HSE06 with spin-orbit coupling predicts that BiInS2 in P21/m has a spin–orbit lowering of the HSE06 gap Eg of 0.20 eV.

r2SCAN predicts that the (011) surface plane of ScHf3Si4 in Pm has an E_surf of 1.8 J/m2.

r²SCAN+rVV10 predicts that InSb2Se in P4/mmm has a bulk elastic modulus of 62 GPa.

r2SCAN predicts that the (111) surface plane of LiHfAl6 in Fm-3m has an E_surf of 1.0 J/m2.

r2SCAN gives Ti3Nb2C4 in C2/m a cell volume per atom of 12 Å³/atom.

RPBE gives the (0001) surface of InSn6Te8 in R-3 a hydrogen adsorption energy calculated with the RPBE functional of -0.01 eV, a RPBE adsorption energy of OH of 0.18 eV and an E_ads(H) − E_ads(OH) (RPBE) of -0.19 eV.

r²SCAN+rVV10 gives CaSeO3 in P21/c a formation energy per atom of -2.1 eV atom⁻¹.

r2SCAN predicts that Ca3V2O8 in P-1 (no spin) has a cell volume per atom of 13 Å³/atom.

r²SCAN, against HSE06's band edges predicts that Cu on Ge's site in Cu2GeS3 in Imm2 has a defect acceptor level above the valence band edge of 0.05 eV and a trap depth of the deepest defect level, relative to the nearest band edge of 0.05 eV.

r2SCAN predicts that Cu2HgGeSe3S in Cm has a cell volume per atom of 22 Å³/atom.

r2SCAN gives the (110) surface plane of chalcopyrite BeSnAs2 in I-42d (remark: on (110), with the saddle 0.80 eV below the gas) an activation energy for H2S dissociation from the gas phase (this run's DFT functional) of 0.00 eV.

r2SCAN gives Pt6CdZn3 in P21/m a cell volume per atom of 15 Å³/atom.